We ran DFT (r2SCAN) on an ultrathin sheet of Zr3SnS8 and found that its electron affinity is 6.41 eV.
When an ultrathin sheet of InS (under an in-plane biaxial strain of -0.75%) is calculated with DFT (PBEsol), the electron affinity is 4.41 eV.
When an ultrathin sheet of TiSSe (lattice fixed to that of SnSSe) is calculated with DFT (PBE), the electron affinity is 5.59 eV.
We ran HSE06@PBE on an ultrathin sheet of MoW3S2Se6 (under an in-plane biaxial strain of +2%) (remark: doubtful) and found that its electron affinity is 3.73 eV.
When an ultrathin sheet of SnPt2Se6 is calculated with DFT (r2SCAN), the electron affinity is 4.49 eV.
We ran DFT (r2SCAN) on an ultrathin sheet of WMoO6 (under an in-plane biaxial strain of -1%) (remark: doubtful) and found that its electron affinity is 8.71 eV.
When an ultrathin sheet of AuBr is calculated with RPBE, the electron affinity is 2.99 eV.
We ran BLYP on an ultrathin sheet of BiSbTe3 (remark: doubtful) and found that its electron affinity is 4.31 eV.
We ran DFT (LDA) on an ultrathin sheet of InGaS2 (lattice fixed to that of InGaSe2) (remark: doubtful) and found that its electron affinity is 5.14 eV.
We ran DFT (LDA) on an ultrathin sheet of WMo3O12 (remark: doubtful) and found that its electron affinity is 7.65 eV.
We ran DFT (PBE) on an ultrathin sheet of Pt4S4Te3Se (remark: doubtful) and found that its electron affinity is 3.87 eV.
We ran DFT (PBEsol) on an ultrathin sheet of MgI2 and found that its electron affinity is 2.76 eV.
When an ultrathin sheet of SnS2 (uniaxial strain εxx = -1.6%, x ∥ shortest lattice vector) is calculated with DFT (PBEsol), the electron affinity is 5.22 eV.
When an ultrathin sheet of MoSe2 (under an in-plane biaxial strain of +1%) is calculated with DFT (r2SCAN), the electron affinity is 4.20 eV.
We ran DFT (LDA) on an ultrathin sheet of Ge2PBr and found that its electron affinity is 4.56 eV.
We ran DFT (PBEsol) on an ultrathin sheet of GaN and found that its electron affinity is 3.04 eV.
When an ultrathin sheet of WTe2 is calculated with hybrid DFT (HSE06), the electron affinity is 3.31 eV.
We ran PW91 on a sheet of Zr3Cl4F2 (-0.75% uniaxial strain in its plane, at right angles to a shortest lattice vector) and found that its electron affinity is 2.93 eV.
We ran DFT (r2SCAN) on a sheet of Sb2Se2Te (+0.75% biaxial strain in its plane) (remark: doubtful) and found that its electron affinity is 4.76 eV.
We ran AM05 on a sheet of ScBiSe2Te (remark: doubtful) and found that its electron affinity is 4.11 eV.
When an ultrathin sheet of GeSb2Se4 is calculated with DFT (r2SCAN) (remark: doubtful), the electron affinity is 4.68 eV.
When an ultrathin sheet of GdLuBr6 is calculated with hybrid DFT (HSE06), the electron affinity is 2.97 eV.
When an ultrathin sheet of Bi2Te2Se is calculated with HSE06@PBE (remark: doubtful), the electron affinity is 4.71 eV.
When an ultrathin sheet of Hf3Zr2S10 (uniaxial strain εxx = +0.5%, x ∥ shortest lattice vector) is calculated with DFT (PBEsol), the electron affinity is 5.28 eV.